Within HSE06-D3//r²SCAN+rVV10, AlMe2Cl adsorbed on GaN(0001), with three F for every four top Ga atoms (intact molecule, surface coverage 0.95 nm^-2) (remark: not checked against measurements; the slab has an unscreened polarization field; at best metastable, as a reacted form is lower in r2SCAN+rVV10; a bond of the surface opens) is found to have an energy of adsorption from one-half of an isolated [(CH3)2AlCl]2 molecule of -2.74 eV. Sn-doped In₂O₃ (Ia-3, 6.25% of In sites substituted, 1.9×10²¹ cm⁻³) (neutral dopants periodically arranged on sites of symmetry -3 with 6-fold oxygen coordination, undoped lattice constants from r2SCAN, SOC omitted) was studied in TASK on r²SCAN geometries (remark: the same calculation in HSE06 missed its lab check; another form is close in energy, and other methods may prefer it), where its Fermi energy referenced to the VBM equals 4.122 eV, its blue shift of the absorption edge equals 1.487 eV, its electron optical effective mass equals 0.459 m₀ and its unscreened plasma frequency equals 2.39 eV. conversion of the ring species cyclo[C(CH₂CH₃)CH₂CH₂CH₂CH₂]* to cyclo[C(CH₂CH₃)CH₂CH₂CH₂CH]* with release of H* onto Ru(101̄1) was studied in RPBE//rev-vdW-DF2 (remark: not checked against measurements), where its reaction energy at infinite separation of the adsorbed species equals -0.50 eV. the gas-phase reaction SiF2I2 → SiF2 + I2 was studied in ωB97M-V//PBE0-D3(BJ) (remark: this method missed its lab check on main-group barriers; spin-contaminated), where its activation enthalpy at 298 K (one step) equals 335.4 kJ/mol. Within HSE06 on r²SCAN+rVV10 geometries, (Gd, Nb) co-doped monoclinic HfO₂ (P21/c) with 6.25% Gd and 6.25% Nb on the cation sites (unstressed, disorder represented by a single Hf₂₈Gd₂Nb₂O₆₄ quasirandom cell) (remark: not checked against measurements; 4f levels left out) is found to have an E_HOMO − E_HOMO(polar Pca2_1 phase), anion-aligned of 0.01 eV and a conduction-band offset relative to the polar Pca21 phase (anion-aligned) of -0.08 eV. dissociative electron capture by gaseous IrCl₄ to give IrCl₃ + Cl⁻ was studied in CCSD(T)//ωB97X-D3(BJ) (remark: not checked against measurements), where its thermodynamic energy threshold E_thr at 0 K equals -1.36 eV. Within rev-vdW-DF2, MoF₄* on Si-terminated t-MoSi₂(112) (remark: this method missed its lab check; some starts fell apart, so it may be short-lived) is found to have an adsorbate binding energy (negative = attractive) of -2.98 eV and a formation energy referenced to solid Mo and gas-phase HF and H₂ of -2.61 eV. Within r²SCAN with HSE06 band edges, gold substituting for silicon in alpha-trisilicon tetranitride (P31c) (6c site, 4-fold coordinated by nitrogen, average site–N distance 1.74 Å) (remark: spin-orbit coupling matters here, and is left out; less sure for a partly filled d or f shell; a charge may not be stable; the carriers may be the host's own; the host's gap may be too narrow) is found to have a double donor level (2+/+) above Ev of 0.20 eV and a double donor level (2+/+) below Ec of 5.94 eV.